Simulation summary

Formula  Symmetry  System  Functional  Surface energy [J/m^2]
MoNi4As2  P42/mnm  (210) surface, no spin  r²SCAN  1.32
Ag2 Al5  R$\bar{3}$m  (10$\bar{1}$4) surface plane  r²SCAN  0.85
As4S3  Pnma  (112) surface  r2SCAN+rVV10  0.17
Ge1 Te2  P$\bar{3}$m1  (01$\bar{1}$2) surface plane  r2SCAN+rVV10  0.34